| compound | case | functional | remark | initial-state Zn 1s binding-energy shift (relative to its element's mean in the defect-free film) [eV] | initial-state Zn 1s binding-energy shift (relative to the same atom without the defect) [eV] |
|---|---|---|---|---|---|
| reduced-density amorphous InGaZnO₄ (ρ = 5.53 g cm⁻³) | Zn atom (bonded to 4 O; 2.99 Å from the defect) at an O vacancy (charge 0; the missing O was bonded to 1 In and 2 Ga; nearest metals Ga at 1.6 Å, In at 1.7 Å, Ga at 2.5 Å, Zn at 3.0 Å and Ga at 3.5 Å) | r²SCAN | not checked against measurements; a learned potential made the glass; with the core hole its sign may differ | -0.22 | -0.14 |
| amorphous 1:1:4 indium-gallium-zinc oxide | Zn atom (bonded to 4 O; 2.93 Å from the defect) at interstitial H (charge +1; as a hydroxyl; nearest metals Ga at 2.5 Å, Zn at 2.5 Å, Zn at 2.5 Å, Zn at 2.6 Å and Zn at 2.9 Å) | r²SCAN | not checked against measurements; a learned potential made the glass; without the cell's charged background, about 0.2 eV higher per unit of positive charge; with the core hole its sign may differ | 0.05 | 0.20 |